We ran r2SCAN+rVV10 on the reaction C2H6Si* → CH3* + CH3Si* at a full inhibitor layer of dichlorodimethylsilane (bound by SiMe2Cl2 → SiC2H6* + 2 Cl*; 2.0 per nm²) on bare W(110) surface (supercell area of 1.48 nm²) (remark: other bonds change too) and found that its Bader charge of the reacting W atom at the transition state is 0.26 e, its Bader charge of the reacting Si atom at the transition state is 0.72 e and its Bader charge of the reacting C atom at the transition state is -0.46 e.